Calculated properties

formula	case	method	result
transition state for conversion of IrF5I and HI into IrF4I2 and HF by homogeneous vapor-phase protonolysis	quartet path, step 2 of 2	ωB97X-D3(BJ)	imag. freq. (abs. value) 69 cm⁻¹; sum of Hirshfeld atomic charges Σq over the fragment from reactant 1 -0.20 e; α minus β electron population on the first reactant's atoms 2.05
transition state for the gas-phase ligand-exchange reaction RhF6 + Ga(CH3)3 → Rh(CH3)F5 + Ga(CH3)2F	quartet path, step 1 of 2	ωB97X-D3(BJ)	imag. freq. (abs. value) 84 cm⁻¹; F···Ga separation in the additional bonding contact between the reactants 2.11 Å; F-Ga Mayer bond order (extra bond between the reactants) 0.26; sum of Hirshfeld atomic charges Σq over the fragment from reactant 1 -0.36 e; α minus β electron population on the first reactant's atoms 2.01
transition structure for gas-phase silyl-group transfer between ZnCl2 and Si2Cl6 to form Zn(SiCl3)Cl and SiCl4	on the S = 0 spin surface	ωB97X-D3(BJ)	imag. freq. (abs. value) 135 cm⁻¹; zinc–chlorine interatomic distance (shorter additional reactant–reactant bond) 2.64 Å; Zn-Cl Mayer bond index for the shorter of the additional bonds between the reactant fragments 0.23; zinc–chlorine interatomic distance (longer additional reactant–reactant bond) 2.73 Å; Zn-Cl Mayer bond index for the longer of the additional bonds between the reactant fragments 0.20; Zn···Si separation in the additional bonding contact between the reactants 2.70 Å
transition state of the gas-phase reaction MoCp2 + C6H5OH → MoH(OC6H5)Cp2	triplet path; second reactant: a molecular model of a phenolic hydroxyl; surface modeled: an oxidised carbon mask, or a resist	ωB97X-D3(BJ)	imag. freq. (abs. value) 782 cm⁻¹; sum of Hirshfeld atomic charges Σq over the fragment from reactant 1 0.48 e; α minus β electron population on the first reactant's atoms 1.83
the transition state of the gas-phase ligand exchange CrO2Cl2 + Al(N(CH3)2)3 → CrO2(N(CH3)2)Cl + Al(N(CH3)2)2Cl	singlet path	ωB97X-D3(BJ)	imag. freq. (abs. value) 46 cm⁻¹; sum of Hirshfeld atomic charges Σq over the fragment from reactant 1 0.09 e
Zr-O cleavage TS with OH⁻ in water, ZrF3-OZr(OH)3 cluster model of ZrO2	3 further explicit waters, etchant at 1 mol/L, hydrolysis; at this point: Zr-O breaks	B3LYP-D4/C-PCM	unsigned wavenumber of the imaginary mode 70 cm⁻¹
the transition state of the gas-phase reaction Hf(MeCp)2(CH3)2 + SiF(OH)(OSiH3)2 → Hf(OSiF(OSiH3)2)(MeCp)2(CH3) + CH4	singlet path; second reactant: a molecular model of a silanol beside a fluoride; surface modeled: silica	ωB97X-D3(BJ)	imag. freq. (abs. value) 313 cm⁻¹; Hf···H separation in the additional bonding contact between the reactants 2.29 Å; Hf-H Mayer bond order (extra bond between the reactants) 0.14; sum of Hirshfeld atomic charges Σq over the fragment from reactant 1 0.05 e
TS(RuCl2(CO)2 + CH3CH2I → Ru(C2H5)Cl2I(CO)2, gas-phase oxidative addition)	on the S = 0 spin surface	ωB97X-D3(BJ)	imag. freq. (abs. value) 246 cm⁻¹; Ru···C separation in the additional bonding contact between the reactants 2.39 Å; Ru-C Mayer bond order (extra bond between the reactants) 0.20; Ru···H separation in the additional bonding contact between the reactants 1.91 Å; Ru-H Mayer bond order (extra bond between the reactants) 0.17; sum of Hirshfeld atomic charges Σq over the fragment from reactant 1 -0.23 e
transition state of the gas-phase protolysis Ta((CH3)3CN)(N(CH3)2)3 + CH3OH → Ta((CH3)3CN)(N(CH3)2)2(CH3O) + HN(CH3)2	on the S = 0 spin surface	ωB97X-D3(BJ)	imag. freq. (abs. value) 555 cm⁻¹; sum of Hirshfeld atomic charges Σq over the fragment from reactant 1 0.04 e
transition state of the gas-phase abstraction Cu(Me-amd) + O → Cu(CH3NC(CH2)NCH3) + OH	triplet path; Me-amd: N,N'-dimethylacetamidinate	ωB97X-D3(BJ)	imag. freq. (abs. value) 2044 cm⁻¹; Cu···O separation in the additional bonding contact between the reactants 1.82 Å; Cu-O Mayer bond order (extra bond between the reactants) 0.86; sum of Hirshfeld atomic charges Σq over the fragment from reactant 1 0.44 e; α minus β electron population on the first reactant's atoms 1.38
transition state for the gas-phase ligand-exchange reaction MoF5 + SiH2Cl2 → MoHF4 + SiHCl2F	reaction path with 2S+1 = 2	ωB97X-V	imag. freq. (abs. value) 114 cm⁻¹; Mo···Si separation in the additional bonding contact between the reactants 2.97 Å; Mo-Si Mayer bond order (extra bond between the reactants) 0.21; sum of Hirshfeld atomic charges Σq over the fragment from reactant 1 0.02 e; α minus β electron population on the first reactant's atoms 0.99
saddle point of the gas-phase Ga(CH3)3 + (CH3)3CNH2 → Ga((CH3)3CNH)(CH3)2 + CH4 protolysis step	on the S = 0 spin surface	ωB97X-D3(BJ)	imag. freq. (abs. value) 1586 cm⁻¹; Ga···H separation in the additional bonding contact between the reactants 1.87 Å; Ga-H Mayer bond order (extra bond between the reactants) 0.15; sum of Hirshfeld atomic charges Σq over the fragment from reactant 1 -0.02 e